Calculated properties

Formula	System	Theory	Magnetic moment within the GeCl's atomic spheres (at 15.89 fs) [μB]	Magnetic moment within the GeCl's atomic spheres (at 32.88 fs) [μB]	Magnetic moment within the GeCl's atomic spheres (at 52.23 fs) [μB]	Magnetic moment within the GeCl's atomic spheres (at 79.9 fs) [μB]	Magnetic moment within the GeCl's atomic spheres (at 106.51 fs) [μB]	Magnetic moment within the GeCl's atomic spheres (at 133.06 fs) [μB]
Ge(100)-(2×1) with Cl-saturated dimers (1 Cl on each dimer Ge)	recoil ejection of GeCl from the surface, kick along the outward normal to the group GeCl as a whole, which has 3 Ge-Ge bonds to the surface and whose Ge lies 2.03 Å below the highest atom, 1.28 nm² cell at 0 K, one trajectory after a recoil of 6.496 eV	r²SCAN molecular dynamics	0.00	0.00	0.00	0.08	0.00	0.00